Computed values

At the RPBE//r²SCAN+rVV10 level, the reaction Te(C2H5)2(g) → TeC2H5* + C2H5* (dissociative adsorption; TeC2H5 goes to the Ga atom and C2H5 to the As atom) at two bonded surface atoms (bare Ga and bare As) on clean GaAs(110) surface (lateral cell area of 1.35 nm²) (remark: not checked against measurements) shows an E_ads of the unreacted molecule (negative = bound) of -0.29 eV and a reaction energy relative to the separated reactants of -0.25 eV.

At the RPBE//r²SCAN+rVV10 level, the etch step (*Ge)2(*GeH)GeBr + Br2(g) → (*Ge)2GeBr2 + *GeHBr (Br2 breaking the Ge-Ge dimer bond) on H-terminated Ge(100)-(2×1) (one H per dimer atom) (1.28 nm² slab model) (remark: not checked against measurements) shows an adsorption energy ΔE_ads of the unreacted species (more negative = more strongly bound) of 0.03 eV and a reaction energy from separated reactants to product of -1.10 eV.

At the HSE06-D3(BJ)//r²SCAN+rVV10 with a CCSD(T) cluster correction level, the reaction O-SiMe(NMe2)2* + NH3 → O-SiMe(NH2)(NMe2)* + HNMe2 (co-reactant's ligand exchange; following O-H* + SiMe(NMe2)3 → O-SiMe(NMe2)2* + HNMe2; the grafted Si is bonded to one O of the surface) on (101)-oriented alpha-cristobalite SiO2 with a silanol number of 4.9 OH/nm2 (all single silanols) (lateral cell size 1.63 nm²) (remark: not checked against measurements) shows a binding energy of the reactant to the surface (negative if bound) of -0.66 eV, a reaction energy after byproduct desorption, relative to the separated reactants of 0.06 eV, a reaction energy from isolated reactants to adsorbed products (before desorption) of -0.33 eV and an energy cost of releasing the product molecule from the surface into the gas phase of 0.39 eV.

At the HSE06-D3(BJ)//r²SCAN+rVV10 level, the etch step *InBr + Br2(g) → *InBr-Br + Br (on 1 P), where Br is shared with In (Br2 splitting its Br-Br bond; once the site has reacted with 1 Br2) on pristine InP(110) surface (A = 1.47 nm² per surface cell) (remark: not checked against measurements) shows an adsorption energy E_ads prior to reaction, with negative values for exothermic adsorption of -1.02 eV and a reaction energy from the separated reactants to the product of -1.86 eV.

According to HSE06-D3(BJ)//r²SCAN+rVV10 with a ωB97M-V cluster correction, the reaction PCl3(g) → PCl2* + Cl* (dissociative adsorption) at the two atoms of one dimer (bare Si and bare Si) on otherwise passivated Si(001)-(2×1):H surface (lateral cell size 2.36 nm²) (remark: not checked against measurements) has a binding energy of the reactant to the surface (negative if bound) of -0.97 eV and a reaction energy relative to the separated reactants of -3.34 eV.

According to RPBE//r²SCAN+rVV10, the reaction O-SnBr3* + H2O → O-SnBr2(OH)* + HBr (co-reactant's ligand exchange; following O-H* + SnBr4 → O-SnBr3* + HBr; the grafted Sn is bonded to one O and one OH of the surface) on hydroxylated rutile SnO2(110) with 4.7 terminal and 4.7 bridging OH groups per nm² (lateral cell area of 1.29 nm²) (remark: not checked against measurements; sensitive to the slab's thickness) has an E_ads of the unreacted molecule (negative = bound) of -0.19 eV, a net reaction energy including product desorption, from separated reactants to separated products of 0.46 eV, a reaction energy from separated reactants to adsorbed products, before desorption of 0.50 eV and an E_des (product) of -0.04 eV.

According to r²SCAN+rVV10, the etch step (*N)2SiF2 + HCl(g) → (*N)SiClF2 + *NH (HCl breaking the Si-N back bond; once the site has reacted with 1 HF; the site also has a dative bond to *NH2) on β-Si3N4(0001) with a mixed termination of 6.0 OH nm⁻² and 6.0 NH nm⁻² (1.50 nm² slab model) (remark: not checked against measurements; a proton is already shared or passed in the adsorbed state; other bonds change too; the surface is metastable, as it has a lower form) has an adsorption energy ΔE_ads of the unreacted species (more negative = more strongly bound) of -0.67 eV.

According to HSE06-D3(BJ)//r²SCAN+rVV10, the reaction Zn(C2H5)2(g) → ZnC2H5* + C2H5* (dissociative adsorption; ZnC2H5 goes to the P atom and C2H5 to the Ga atom) at two bonded surface atoms (bare Ga and bare P) on clean GaP(110) surface (lateral cell size 1.25 nm²) (remark: not checked against measurements) has a binding energy of the reactant to the surface (negative if bound) of -1.24 eV and a reaction energy relative to the separated reactants of -1.97 eV.

According to rev-vdW-DF2//r²SCAN+rVV10, the reaction O-H* + Ga(NMe2)3 → O-Ga(NMe2)2* + HNMe2 (first ligand exchange) on OH-terminated β-Ga2O3(010) with 5.8 terminal OH/nm² plus 5.8 bridging OH/nm² (lateral cell area of 1.37 nm²) (remark: not checked against measurements) has an E_ads of the unreacted molecule (negative = bound) of -1.62 eV and an energy of reaction from isolated reactants to isolated products, at the best site identified of -1.80 eV.

At the RPBE//r²SCAN+rVV10 level, the reaction AlCl3(g) → AlCl2* + Cl* (dissociative adsorption; AlCl2 goes to the Al adatom and Cl to the Al rest atom) at an adatom and the nearest rest atom (bare Al and bare Al) on 2×2 Al adatom structure of clean AlN(0001) (lateral cell area of 1.00 nm²) (remark: not checked against measurements) shows an E_ads of the unreacted molecule (negative = bound) of -2.23 eV.

At the ωB97M-V//r²SCAN+rVV10 level, the reaction O-Zr(C5H5)(NMe2)2* + H2O → O-Zr(C5H5)(NMe2)(OH)* + HNMe2 (co-reactant's ligand exchange; following O-H* + ZrCp(NMe2)3 → O-Zr(C5H5)(NMe2)2* + HNMe2; the grafted Zr is bonded to two O of the surface) on hydroxylated (-111) surface of monoclinic HfO2, bearing 2.3 terminal and 2.3 bridging OH groups per square nanometre (lateral cell area of 1.31 nm²) (remark: not checked against measurements) shows an E_ads of the unreacted molecule (negative = bound) of -1.34 eV, a net reaction energy including product desorption, from separated reactants to separated products of -1.00 eV and a reaction energy from separated reactants to adsorbed products, before desorption of 0.00 eV.

At the ωB97M-V//r²SCAN+rVV10 level, the etch step *InBr + Br2(g) → *InBr-Br + Br (on 1 As), where Br is shared with In (Br2 splitting its Br-Br bond; once the site has reacted with 1 Br2) on pristine InAs(110) surface (A = 1.57 nm² per surface cell) (remark: not checked against measurements) shows an adsorption energy E_ads prior to reaction, with negative values for exothermic adsorption of -0.66 eV.